TaIrCo<sub>2</sub> [P4/mmm, tetragonal], shear strain of +3.38% between the [110] and [001] directions by PBEsol → density of states N(E) averaged over approximately E<sub>F</sub> ± 0.2 eV 0.830 states/eV per atom, Fermi-surface average of v<sub>F</sub> 3.040 10⁵ m/s, strain energy per atom 9.358 meV per atom, tangential stress 6.989 GPa
CoNiSi<sub>2</sub> [Pmn2<sub>1</sub>, orthorhombic] by LDA (remark: doubtful: it includes the strain energy of another functional's geometry) → E<sub>form</sub> -0.6 eV atom⁻¹
Ag<sub>3</sub>Cu<sub>2</sub>NiSn<sub>2</sub> [Pmm2, orthorhombic], -1% (010) biaxial strain by PBEsol → density of states N(E) averaged over approximately E<sub>F</sub> ± 0.2 eV 0.343 states/eV per atom, half-trace of the in-plane stress tensor (compression negative) -1.694 GPa
CdZnIn<sub>4</sub>O<sub>8</sub> [F-43m, cubic] by PBEsol → mean atomic volume 13 A^3/atom
Ca<sub>4</sub>Mg<sub>7</sub>Zn [Amm2, orthorhombic], +1% (001) biaxial strain by LDA → mean atomic volume 25 A^3/atom
Mg3As2 [Pn-3m], +2.4% biaxial strain in the (001) plane, other dimensions held by PBEsol → calculated E<sub>g</sub> 0.3 eV [experiment: unstrained Mg3As2 (cubic, Ia-3): band gap 2.6 eV]
In<sub>6</sub>Ga<sub>2</sub>Te<sub>3</sub>Se<sub>5</sub> [Pm, monoclinic], +1% (001) biaxial strain by r2SCAN+D3(BJ) → longest Ga bond length in the first coordination shell 2.669 Å, strain component in the direction normal to (001) -0.733 %
SnO, ultrathin sheet by HSEsol → calculated E<sub>g</sub> 3.9 eV
Ga<sub>2</sub>O<sub>3</sub> [Ia-3, cubic], under 5 GPa pressure by PBE0@PBE → calculated direct band gap 4.879 eV [experiment: Ga2O3 (β, C2/m) at ambient pressure: smallest direct gap 4.9 eV (ARPES)]
WMo [I4<sub>1</sub>/amd, tetragonal] by EAM (force field) → ΔE relative to the Cmmm configuration 0.018 meV per atom
Sc<sub>2</sub>BiSbSe<sub>4</sub>Te<sub>2</sub>, ultrathin sheet by r2SCAN (remark: doubtful) → CBM depth below vacuum 3.1 eV
In<sub>2</sub>GaAlAs<sub>4</sub> [P3m1, trigonal] by MS2 (remark: doubtful: it includes the strain energy of another functional's geometry) → E<sub>form</sub> -0.3 eV atom⁻¹